compound	symmetry	functional	result
Ba4Cu11Te8S2	No. 6	r²SCAN	average Ba Bader charge 1.41 e; average Cu Bader charge 0.20 e; average Te Bader charge -0.67 e; average S Bader charge -1.26 e
C16H14N2OS	No. 4	r2SCAN+rVV10	electron effective mass 21.00 mₑ
barium palladium oxide Ba2PdO4	No. 139	r²SCAN	absorption cross section per unit volume of a small sphere in water from 400 to 700 nm 17 μm²/μm³; absorption cross section per unit volume of a small sphere in water from 700 to 1350 nm 16 μm²/μm³
CsGdMo2O8	P2/c	r²SCAN	separation of the two highest valence bands in the VBM spin channel 0.00 eV
intermetallic WRhPt3	No. 15	r²SCAN	unscreened intraband plasma energy 3.41 eV; minimum unscreened plasma energy over polarizations 2.71 eV; solar absorptance of an opaque sample 33 %; light transmittance τv of a 10 nm layer 8 %; width of the hyperbolic frequency range 0.00 eV; mean imaginary part of the interband dielectric function from 800 to 2500 nm 63
intermetallic Ca2Zn2Al	No. 71	r²SCAN	N(EF) 0.41 per eV per atom
intermetallic NiRhIr2	No. 25	r²SCAN	elastic stiffness constant C11 582 GPa; elastic stiffness constant C12 212 GPa; elastic stiffness constant C13 139 GPa; elastic stiffness constant C22 468 GPa; elastic stiffness constant C23 221 GPa; elastic stiffness constant C33 534 GPa
intermetallic RuRh6Zn	No. 123	r²SCAN	CIE L* 91; CIELAB a* (+ red, − green) 1; yellowness (b*) 3; chroma (C*ab) 3
Zr2W4Zn3C3	C2/c	r²SCAN	Vzz(Zr) 4.66 ×10²¹ V/m²; zirconium electric field gradient (EFG) asymmetry parameter 0.59; size of the Zr NMR quadrupolar coupling CQ 19.8 MHz; frequency of the uppermost Zr NQR line 5.61 MHz
intermetallic TaPd15Sn4	No. 123	r²SCAN	N(EF) 0.14 per eV per atom
Ba2BeUS5	Cmc21	r2SCAN+rVV10	ΔEf -1.96 eV per atom
magnesium indium hafnium oxide MgIn2HfO6	No. 146	HSE	calculated minimum direct energy gap 4.21 eV; calculated electronic band gap Eg with SOC included 4.17 eV; calculated direct band gap with SOC 4.21 eV